formula; symmetry; method; remark; calculated band gap [eV]
TaSr2N3; C2/c, #15; DFT-HSE06; -; 3.52
Cu3NdS3; P-31m, #162; DFT-HSE06; 4f levels left out; 1.87
Cd4Al6O12Te; I-43m; DFT-HSE06; -; 3.87
Cr4AlAgSe8; F-43m, #216; DFT-HSE06; -; 1.35